Calculated properties

formula & space group & system & theory & E_strained − E_unstrained [meV/atom] & uniaxial stress σ (positive in tension) [GPa] \\
\hline
Na2PdH6 & Fm-3m & +3% uniaxial strain along [001], other dimensions held & PBEsol & 1.205 & 1.214 \\